Simulation summary

Task: estimate the ωB97M-V//ωB97X-D3(BJ) result for gaseous ScF (name: scandium monofluoride) (remark: spin-contaminated).
Answer: ground-state spin multiplicity (2S + 1) 1

Q: What does ωB97M-V//ωB97X-D3(BJ) give for gaseous NiI2 (name: nickel diiodide)?
A: The ground-state spin multiplicity (2S + 1) is 3.

Task: estimate the ωB97M-V//PBE0-D3(BJ) result for gaseous IrCp(CO)(PH3).
Answer: ground-state multiplicity 1

Q: What does ωB97M-V//ωB97X-D3(BJ) give for gaseous Cu(acac)(SMe2)⁺ (cation of: (acetylacetonato)(dimethyl sulfide)copper)?
A: The ground-state spin multiplicity (2S + 1) is 2.

Q: What does ωB97M-V//ωB97X-D3(BJ) give for gaseous MoF2(OH)⁺ (cation of: difluoro(hydroxo)molybdenum)?
A: The ground-state spin multiplicity (2S + 1) is 3.

Task: estimate the ωB97M-V//ωB97X-D3(BJ) result for gaseous IrF2Cl2⁻ (anion of: dichlorodifluoroiridium).
Answer: ground-state spin multiplicity (2S + 1) 3

Q: What does ωB97M-V//ωB97X-D3(BJ) give for gaseous PdCl2(PMe3)⁺ (cation of: dichloro(trimethylphosphine)palladium)?
A: The ground-state spin multiplicity (2S + 1) is 2.

Task: estimate the ωB97M-V//ωB97X-D3(BJ) result for gaseous RuHF4.
Answer: spin multiplicity of the ground state 4

Task: estimate the ωB97M-V//ωB97X-D3(BJ) result for gaseous IrS (name: iridium monosulfide).
Answer: ground-state spin multiplicity (2S + 1) 4

Q: What does ωB97M-V//ωB97X-D3(BJ) give for gaseous AsFCl⁻ (anion of: chlorofluoroarsenic)?
A: The ground-state spin multiplicity (2S + 1) is 1.

Q: What does ωB97M-V//ωB97X-D3(BJ) give for gaseous RhMeF2 (name: difluoro(methyl)rhodium)?
A: The ground-state spin multiplicity (2S + 1) is 3.

Q: What does ωB97M-V//PBE0-D3(BJ) give for gaseous HfBr2 (remark: spin-contaminated)?
A: The ground-state multiplicity is 1.

Q: What does ωB97M-V//ωB97X-D3(BJ) give for gaseous BFCl⁻ (anion of: chlorofluoroboron)?
A: The ground-state spin multiplicity (2S + 1) is 1.

Task: estimate the ωB97M-V//ωB97X-D3(BJ) result for gaseous CH2⁺ (cation of: methylene).
Answer: ground-state spin multiplicity (2S + 1) 2

Q: What does ωB97M-V//ωB97X-D3(BJ) give for gaseous CoCp(NH3)⁻ (in loosely held pieces, anion of: ammine(cyclopentadienyl)cobalt) (remark: a structure keeps a stray imaginary mode; the ion is at best metastable)?
A: The ground-state spin multiplicity (2S + 1) is 4.

Task: estimate the ωB97M-V//ωB97X-D3(BJ) result for gaseous Rh(C5Me5)(C2H4)⁺ (cation of: (ethylene)(pentamethylcyclopentadienyl)rhodium).
Answer: ground-state spin multiplicity (2S + 1) 2

Task: estimate the ωB97M-V//ωB97X-D3(BJ) result for gaseous RuI4⁻ (anion of: ruthenium tetraiodide) (remark: a ground state's spin is unsure).
Answer: ground-state spin multiplicity (2S + 1) 6

Task: estimate the ωB97M-V//ωB97X-D3(BJ) result for gaseous Co(MeCp)H (name: hydrido(methylcyclopentadienyl)cobalt).
Answer: ground-state spin multiplicity (2S + 1) 4

Q: What does ωB97M-V//ωB97X-D3(BJ) give for gaseous Co(allyl)⁺ (cation of: (allyl)cobalt) (remark: spin-contaminated)?
A: The ground-state spin multiplicity (2S + 1) is 2.

Task: estimate the ωB97M-V//ωB97X-D3(BJ) result for gaseous RuClF4.
Answer: spin multiplicity of the ground state 4

Q: What does ωB97M-V//ωB97X-D3(BJ) give for gaseous Ta(O)H⁻ (anion of: hydridooxotantalum)?
A: The ground-state spin multiplicity (2S + 1) is 2.

Q: What does ωB97M-V//ωB97X-D3(BJ) give for gaseous IrF5⁺ (cation of: iridium pentafluoride)?
A: The ground-state spin multiplicity (2S + 1) is 4.

Q: What does ωB97M-V//ωB97X-D3(BJ) give for gaseous Ir(CH3)Cl2?
A: The spin multiplicity of the ground state is 3.

Q: What does ωB97M-V//ωB97X-D3(BJ) give for gaseous W(CO)2(NO)⁻ (anion of: dicarbonyl(nitrosyl)tungsten) (remark: a ground state's spin is unsure; spin-contaminated)?
A: The ground-state spin multiplicity (2S + 1) is 1.